BeZnTe2 (Pmc21, orthorhombic) by PET-MAD-S 1.6+D3(BJ) (machine-learned potential) → bulk modulus B0 52 GPa